Ga-doped Σ3 (112)[1-10] symmetric tilt grain boundary in bcc Mo, solute swapped for a Mo atom 1.4 Å from the plane of the boundary, one per 0.73 nm² of boundary area by r2SCAN (remark: this method missed its lab check) → segregation energy from a substitutional site in bulk Mo (negative if bound) -0.18 eV
Co at the coincidence interface of Mo(110) with two sheets of graphene, one solute atom per 1.12 nm², matched at 16:22 surface cells, rotated by 6.2°, graphene strained by -0.1% and -2.6% by RPBE+D4 (remark: not checked against measurements; an idealized interface, with no sites tried inside the graphene; its dispersion energy is unsure; its electronic state is unsure) → segregation energy from a substitutional site in bulk Mo (negative if bound) (most stable site) -0.53 eV